We ran r2SCAN ΔSCF on the nearest metal to an H on metal at an O vacancy holding one H (charge -1; with two electrons trapped on metals) in amorphous InGaZnO4 (cooled at 270 K/ps) (remark: not checked against measurements; a learned potential made the glass; without the cell's charged background, about 0.2 eV higher per unit of positive charge; most sites may ionize in a larger cell; some sites aren't minima in HSE06; some sites include a lasting rearrangement of the glass; most sites are probably less stable than at charge +1) and found that its mean Ga 2p core-level binding-energy shift over 13 Ga sites (relative to the Ga mean in the defect-free film) is -0.14 eV, its Ga 2p BE shift vs. the defect-free film's Ga mean (lowest of 13 Ga sites) is -0.75 eV, its Ga 2p core-level binding energy shift relative to the Ga average in the defect-free film (maximum over 13 sites where the atom is Ga) is 0.11 eV, its Ga 2p core-level binding energy shift relative to the Ga average in the defect-free film, averaged over the 9 sites bonded to 3 O and 1 H is -0.18 eV and its Ga 2p core-level binding energy shift relative to the Ga average in the defect-free film, averaged over the 3 sites bonded to 4 O and 1 H is -0.05 eV.